Simulation summary

Crystal; Space group; Theory; Remark; Result; measured
HfMg2MnO6; R3; r2SCAN+U; -; electron effective mass 1.70 m_e; -
C7H6BrN3O; P-1; r2SCAN+rVV10; -; "mean atoms-in-molecules (AIM) charge on C 0.62 e; mean atoms-in-molecules (AIM) charge on H 0.16 e; mean atoms-in-molecules (AIM) charge on O -1.27 e; mean atoms-in-molecules (AIM) charge on N -1.32 e; mean atoms-in-molecules (AIM) charge on Br -0.07 e"; -
AgAu3Zn5; P6_3/mcm; r2SCAN; -; "CIELAB lightness 91; color coordinate a* 0.00; b* (CIELAB color) 2; chroma in the CIE L*a*b* colour space 2"; -
CaO5Ti2; Pbam; GW (G0W0 from r2SCAN); -; "quasiparticle weight at the valence band maximum 0.74; spectral weight of the quasiparticle peak at the CBM 0.75"; -
Ag5CaO6Sb; P-31c; r2SCAN; -; bulk modulus B0 113 GPa; -
GePd7Sb2; I4/mmm; r2SCAN; -; "principal component of the electric field gradient at the germanium site -1.34 ×10²¹ V/m²; (Vxx − Vyy)/Vzz at the Ge site 0.00; modulus of the germanium nuclear quadrupole coupling e²Qq/h 6.34 MHz; highest ν_NQR(Ge) 1.06 MHz; principal component of the electric field gradient at the antimony site -10.5 ×10²¹ V/m²; (Vxx − Vyy)/Vzz at the Sb site 0.00"; -
AgBaH4Na; P3m1; HSE06; -; calculated bandgap energy 3.28 eV; -
AgBa2In3Zn4; P-4m2; r2SCAN; metallic, and in good metals electrons carry most of the heat; "K/μ 2.37; compressional wave velocity 3.34 km s⁻¹; transverse sound velocity 1.73 km s⁻¹; average sound velocity 1.94 km s⁻¹; ΘD 198 K; theoretical minimum κL 0.44 W m-1 K-1"; -
Ni2CrO2(BO3); Pbam; r2SCAN+U; -; "convex hull distance ΔE_hull 0.0 meV per atom; density ρ 5.17 g cm⁻³"; -
Fe3Al; P4/mmm; r2SCAN; -; "Fe 3d partial density of states at the Fermi level per eV per Fe atom 0.46; Al 3p partial density of states at the Fermi level per eV per Al atom 0.18"; -
HfIrNiPt; Pmmm; r2SCAN; -; "Hf 5d partial density of states at the Fermi level per eV per Hf atom 0.10; Ni 3d partial density of states at the Fermi level per eV per Ni atom 0.62; Ir 5d partial density of states at the Fermi level per eV per Ir atom 0.39; Pt 5d partial density of states at the Fermi level per eV per Pt atom 0.24"; -
Cl6HgNa2Tl; R3; r2SCAN+rVV10; -; heat of formation -1.35 eV per atom; -
F6MnSn; P312; r2SCAN+U; -; "convex hull distance ΔE_hull 8 meV per atom; density ρ 4.37 g cm⁻³; energy of formation including the spin-orbit interaction -2.838 eV per atom"; F6MnSn (LiSbF6 type, R-3): density 3.98 g/cm³ (pycnometry)
CrF7Y; P2_1/c; HSE06; -; calculated bandgap energy 3.07 eV; -
GdLi3P2; P-3m1; HSE06; -; calculated bandgap energy 0.75 eV; -
C6H8MnN2O4S; Cmcm; r2SCAN+rVV10; -; "principal component of the electric field gradient at the nitrogen site -6.75 ×10²¹ V/m²; (Vxx − Vyy)/Vzz at the N site 0.32; modulus of the nitrogen nuclear quadrupole coupling e²Qq/h 3.33 MHz; highest ν_NQR(N) 2.77 MHz; principal component of the electric field gradient at the manganese site -1.97 ×10²¹ V/m²; (Vxx − Vyy)/Vzz at the Mn site 0.84"; -